crystal & case & theory & shortest bond from adsorbate O to surface Ir [Å] & C-H bond length within the adsorbate [Å] & C-O bond length within the adsorbate [Å] & O-H bond length within the adsorbate [Å] \\
\hline
CH₃OH on Ir(111) with 1.9 hfac nm⁻² preadsorbed & 1.61 nm² cell, hfac: hexafluoroacetylacetonate & rev-vdW-DF2 & 2.17 & 1.10 & 1.45 & 1.00 \\